Formula	Case	Functional	Remark	Tungsten 4f7/2 electron binding energy below the Fermi level after calibration against a single experimental peak [eV]	XPS chemical shift of W 4f7/2 from the substrate component [eV]	Initial-state contribution to the W 4f7/2 core-level shift relative to the substrate peak [eV]	Final-state term of ΔE_B(W 4f7/2) relative to the substrate peak [eV]
W(110) (clean surface)	surface W atom (bonded to 10 W, and to Cl of the adsorbate; level with the adsorbate-free surface's top heavy atom; one of 4 alike) beside reacted TiCl4 (split into Cl2Ti (on W) and 2 × Cl (on W)), 0.88 nm⁻² coverage	r²SCAN ΔSCF on r²SCAN+rVV10 geometries	its lab check passed, but had no case like this; other products may be lower	31.20	-0.19	-0.03	-0.16